Computed values

Task: estimate the DFT (PBE) result for YAlGa4N6 [Cm].
Answer: average distance from the Al site to its 4 nearest neighbors 1.933 Å

Q: What does DFT (PBEsol) give for Al4P2AsSb [Cm]?
A: The average distance from the Al site to its 4 nearest neighbors is 2.466 Å.

Task: estimate the DFT (PBE) result for Al4Te2SeS [Pm].
Answer: average distance from the Al site to its 4 nearest neighbors 2.552 Å

Q: What does DFT (PBE) give for InAl7P5As3 [Cm]?
A: The average distance from the Al site to its 4 nearest neighbors is 2.430 Å.

Q: What does DFT (PBE) give for Al2GaP2As [Cm]?
A: The average distance from the Al site to its 4 nearest neighbors is 2.415 Å.

Task: estimate the DFT (PBEsol) result for AgAlSSe [Cc].
Answer: average distance from the Al site to its 4 nearest neighbors 2.333 Å